Compound	System	Method	Remark	Result
Ti(CH3CH(CH2)CH3)Cl3 adsorbed on the Al-terminated Al3Ti(110) surface	-	RPBE//rev-vdW-DF2	the same calculation in rev-vdW-DF2 missed its lab check	formation energy taking Ti(s), CH4(g), HCl(g) and H2(g) as the reference states -0.99 eV
adsorbed Al(CH3)F on Al/Ni-terminated NiAl(110)	-	rev-vdW-DF2	this method missed its lab check	formation energy taking Al(s), CH4(g), HF(g) and H2(g) as the reference states -2.09 eV
adsorbed CH2 on Co/Si-terminated CoSi(100)	-	RPBE//rev-vdW-DF2	the same calculation in rev-vdW-DF2 missed its lab check	ΔE_form (ref. CH4(g) and H2(g)) 1.21 eV
substitutional nitrogen impurity (N_O) in an amorphous oxide of In and Ga in the atomic ratio 3:1	at an O site originally bonded to In at 2.15 Å, In at 2.16 Å, In at 2.17 Å, In at 2.21 Å, Fermi level at the conduction band minimum, against ½N2 and ½O2	HSE06 (relaxed in HSE06)	a learned potential made the glass; not checked against measurements, and a related check on crystals missed; one site in one model	defect formation energy E^f[X^q] for q = 0 5.06 eV; defect formation energy E^f[X^q] for q = -1 3.81 eV
one added water molecule (whole or as two hydroxyls) in amorphous In-Ga oxide (In:Ga = 1:2)	at a site beside a void where it rests at charge 0 as two hydroxyls, with O bonded to Ga at 1.86 Å, Ga at 2.09 Å, and O bonded to Ga at 1.89 Å, Ga at 2.07 Å, Fermi level at the conduction band minimum, against water vapour	r²SCAN	a learned potential made the glass; not checked against measurements, and a related check on crystals missed; without dispersion; one site in one model	defect formation energy E^f[X^q] for q = 0 -1.25 eV
CH3CC(O)CCHCHC/Ir(111)	-	optB88-vdW//rev-vdW-DF2	the same calculation in rev-vdW-DF2 missed its lab check	ΔEf (vs. CH4(g), H2O(g), H2(g)) 7.25 eV
peroxide-type STH defect (q = +2) in a-InGaZnO4 (3 K/ps quench)	on atoms within a few Å of an O site at the top of the valence band, originally bonded to Ga at 1.80 Å, Zn at 1.91 Å, Zn at 1.98 Å, Fermi level at the conduction band minimum, against the perfect film	r²SCAN	a learned potential made the glass; not checked against measurements, and a related check on crystals missed; one site in one model; the holes would rather be in the valence band	defect formation energy E^f[X^q] for q = +2 3.39 eV
interstitial O in amorphous In-Ga-Zn oxide (In:Ga:Zn = 3:1:1)	at a site where it rests at charge 0 as a peroxide ion, with O bonded to In at 2.19 Å, In at 2.25 Å, and O bonded to Zn at 2.05 Å, In at 2.23 Å, Fermi level at the conduction band minimum, against ½O2	r²SCAN	a learned potential made the glass; not checked against measurements, and a related check on crystals missed; one site in one model	defect formation energy E^f[X^q] for q = 0 0.72 eV
CH3CH(CH3)N/CoSi2(111) (Si-terminated)	-	RPBE//rev-vdW-DF2	the same calculation in rev-vdW-DF2 missed its lab check	ΔEf (vs. CH4(g), NH3(g), H2(g)) 3.28 eV
substitutional nitrogen impurity (N_O) in an amorphous oxide of Ga and Zn in the atomic ratio 1:5	at an O site originally bonded to Ga at 1.82 Å, Zn at 1.94 Å, Zn at 2.07 Å, Zn at 2.11 Å, Fermi level at the conduction band minimum, against ½N2 and ½O2	HISS	a learned potential made the glass; not checked against measurements, and a related check on crystals missed; a single hole may be bound too weakly; one site in one model	defect formation energy E^f[X^q] for q = 0 5.02 eV
atomic C on O-precovered Rh(111) (6.0 O/nm²)	1.01 nm² cell	optB88-vdW//rev-vdW-DF2	the same calculation in rev-vdW-DF2 missed its lab check on clean surfaces	ΔE_form (ref. CH4(g) and H2(g)) 1.87 eV; ΔΔE_ads vs. clean surface (positive = weaker binding) 0.40 eV
O_i in a-In-Ga-O (In:Ga = 1:5)	at a site where it rests at charge 0 as a peroxide ion, with O bonded to Ga at 1.99 Å, Ga at 2.07 Å, and O bonded to Ga at 1.88 Å, Ga at 2.34 Å, Fermi level at the conduction band minimum, against ½O2	HISS	a learned potential made the glass; not checked against measurements, and a related check on crystals missed; a single hole may be bound too weakly; one site in one model; a lower form of another sort isn't counted	defect formation energy E^f[X^q] for q = -1 -1.16 eV
atomic H coadsorbed with a pre-existing O adlayer (20.5 atoms nm⁻²) on Al-terminated RuAl(100)	1.07 nm² cell	rev-vdW-DF2	this method missed its lab check on clean surfaces; the surface itself rearranges; an adsorbed state may be short-lived; the layer has a lower arrangement that the search missed; may include a further rebuilding of the surface	formation energy with H2(g) as the reference state -0.60 eV; ΔΔE_ads vs. clean surface (positive = weaker binding) -0.41 eV
adsorbed Al(CH3)2ClI on Al-terminated θ-CuAl2(001)	-	optB88-vdW//rev-vdW-DF2	the same calculation in rev-vdW-DF2 missed its lab check	E_form (ref. Al(s), CH4(g), HCl(g), HI(g), H2(g)) -3.16 eV
substitutional fluorine impurity (F_O) in an amorphous oxide of In and Ga in the atomic ratio 2:1	at an O site originally bonded to Ga at 1.86 Å, Ga at 1.94 Å, In at 2.26 Å, Fermi level at the conduction band minimum, against ½F2 and ½O2	HSE	a learned potential made the glass; not checked against measurements; one site in one model; includes a lasting rearrangement of the glass	defect formation energy E^f[X^q] for q = -1 1.46 eV
adsorbed HCO on Mo(110) with preadsorbed F at 7.1 atoms/nm²	1.12 nm² cell	optB88-vdW//rev-vdW-DF2	the same calculation in rev-vdW-DF2 missed its lab check on clean surfaces; the layer rearranges into a higher form than its reference, and a lower one may exist	ΔEf (vs. CH4(g), H2O(g), H2(g)) 0.68 eV; ΔΔE_ads vs. clean surface (positive = weaker binding) 0.52 eV
cyclic fragment cyclo[C(CH2CH3)(SiI2)CHCHCHCH] on Ni-terminated δ-Ni2Si(100), indexed with b < a < c	-	rev-vdW-DF2	this method missed its lab check; some starts fell apart, so it may be short-lived	E_f (vs. CH4(g), SiH4(g), HI(g), H2(g)) 2.29 eV
near-interface oxygen vacancy in a-Hf0.5Zr0.5O2/a-SiO2	5.6 Å into the amorphous Hf0.5Zr0.5O2 from interface 1, at a site bonded to 3 Zr, Fermi level at the VBM of amorphous Hf0.5Zr0.5O2, against O2 molecules	HSE	one site in one model; not converged with the cell's size; a lower structure may be missing; not checked against measurements	E^f (q = +2) -2.46 eV
intact N2 molecule in the interstitial space of amorphous In–Ga–Zn oxide (In/Ga/Zn = 4/2/3)	at a site beside a void where it rests at charge 0 as an N2 molecule, with N bonded to In at 2.48 Å, and N bonded to no metal, Fermi level at the conduction band minimum, against N2 gas	HSE	a learned potential made the glass; not checked against measurements; without dispersion; one site in one model	defect formation energy E^f[X^q] for q = 0 1.33 eV
CHC(CF2)O adsorbed on Cu(111)	-	optB88-vdW//rev-vdW-DF2	the same calculation in rev-vdW-DF2 missed its lab check	E_f (vs. CH4(g), H2O(g), HF(g), H2(g)) 6.45 eV
adsorbed SiI2CH2CHCH2 on Ni/Si-terminated NiSi(111)	-	r²SCAN+rVV10//rev-vdW-DF2	the same calculation in rev-vdW-DF2 missed its lab check	E_f (vs. CH4(g), SiH4(g), HI(g), H2(g)) -1.23 eV
adsorbed SiIN(CH3)2 on silicon-terminated MoSi2(10-11) (hexagonal polymorph)	-	r²SCAN+rVV10//rev-vdW-DF2	the same calculation in rev-vdW-DF2 missed its lab check	ΔEf (references: CH4(g), NH3(g), SiH4(g), HI(g), H2(g)) -0.79 eV
adsorbed Ti(N(CH3)2)(NH) on the nitrogen/titanium-terminated (100) surface of TiN	-	r²SCAN+rVV10//rev-vdW-DF2	the same calculation in rev-vdW-DF2 missed its lab check	formation energy taking Ti(s), CH4(g), NH3(g) and H2(g) as the reference states 0.37 eV
Al(N(CH3)3) adsorbed on Pt(111)	-	RPBE//rev-vdW-DF2	the same calculation in rev-vdW-DF2 missed its lab check	formation energy taking Al(s), CH4(g), NH3(g) and H2(g) as the reference states 0.55 eV
near-interface oxygen vacancy in a-SiO2/a-InGaZnO4, structural model 2	0.5 Å into the amorphous InGaZnO4 from interface 1, at a site bonded to 1 In + 1 Si + 1 Zn, Fermi level at the VBM of amorphous InGaZnO4, against O2 molecules	HSE	one site in one model; includes a wider rearrangement of the stack; not converged with the cell's size; not checked against measurements	E^f (q = +1) 2.25 eV; E^f (q = 0) 4.76 eV
cyclo-CCCH2CH2CCCHCH adsorbed on Ru(0001)	-	rev-vdW-DF2	this method missed its lab check	ΔE_form (ref. CH4(g) and H2(g)) 7.41 eV
MoCl2/Mo3Si(110) (Si-terminated)	-	RPBE//rev-vdW-DF2	the same calculation in rev-vdW-DF2 missed its lab check	formation energy relative to Mo(s), HCl(g) and H2(g) -1.27 eV
fluorine substituting for oxygen in amorphous indium gallium zinc oxide (In:Ga:Zn = 10:1:1)	at an O site originally bonded to Zn at 2.03 Å, In at 2.13 Å, In at 2.16 Å, In at 2.37 Å, Fermi level at the conduction band minimum, against ½F2 and ½O2	DD-PBE0	a learned potential made the glass; not checked against measurements; one site in one model	defect formation energy E^f[X^q] for q = +1 -1.02 eV; defect formation energy E^f[X^q] for q = -1 -0.27 eV
Mo(HF)NF4 adsorbed on Mo/N-terminated β-Mo2N(001)	-	r²SCAN+rVV10//rev-vdW-DF2	the same calculation in rev-vdW-DF2 missed its lab check; may include the slab's own magnetism; some starts fell apart, so it may be short-lived	formation energy taking Mo(s), HF(g), NH3(g) and H2(g) as the reference states -5.25 eV
amorphous indium gallium zinc oxide (In:Ga:Zn = 1:3:2 in atomic ratio) with interstitial oxygen	at a site where it rests at charge 0 as a peroxide ion, with O bonded to Zn at 1.98 Å, Zn at 2.07 Å, and O bonded to Ga at 1.85 Å, Ga at 2.13 Å, Fermi level at the conduction band minimum, against ½O2	r²SCAN	a learned potential made the glass; not checked against measurements, and a related check on crystals missed; one site in one model	defect formation energy E^f[X^q] for q = 0 0.84 eV
AlCpCl adsorbed on Al/Ir-terminated IrAl(110)	-	r²SCAN+rVV10//rev-vdW-DF2	the same calculation in rev-vdW-DF2 missed its lab check	formation energy taking Al(s), CH4(g), HCl(g) and H2(g) as the reference states 1.78 eV
a vacancy of Ti in amorphous Ti38B25N37	mean over sites	PBEsol on r²SCAN geometries	not checked against measurements; a learned potential made the glass; sites were chosen for an easy hop of the host's atom	defect formation energy with the Ti chemical potential taken from bulk Ti 3.56 eV